[r2SCAN meta-GGA] orthorhombic CdTlSb (space group Pnma, No. 62) (remark: doubtful: it relaxed to a cell whose proportions differ from the given one's by over 8%): density of states within about 0.4 eV of the Fermi energy = 0.096 states/eV per atom
[r2SCAN-L] monoclinic AlGa2Ni (space group P21/m, No. 11), neutral aluminum vacancy defect, 24-atom supercell: density of states within about 0.4 eV of the Fermi energy = 0.318 states/eV per atom
[r2SCAN+SOC] CaAu2Ge2 (space group I4/mmm), Sb substituting for Ge, 1 in 10: density of states within about 0.4 eV of the Fermi energy = 0.285 states/eV per atom
[r2SCAN meta-GGA] Co3Pt2Pd2Ni (space group P-4m2), Cu substituting for Co (site 3 of 3), 1 in 12: density of states within about 0.4 eV of the Fermi energy = 0.849 states/eV per atom, degree of spin polarisation around E_F = -64.92 %, total spin magnetic moment of the cell = 32.73 μB, largest on-site spin moment = 2.293 μB